Calculated properties

Task: estimate the PBEsol+DMFT result for BaLaCuO4 (Fmm2).
Answer: calculated band gap 0.0 eV

Task: estimate the sX-LDA result for GeHfO₃ (R3m, #160).
Answer: calculated band gap 4.3 eV

Q: What does v2-sregTM give for Sc₂NiCu₆ (C2/m, #12)?
A: The calculated band gap is 0.0 eV.

Q: What does DFT (LDA) give for TaVB₂ (Pm, #6)?
A: The calculated band gap is 0.0 eV.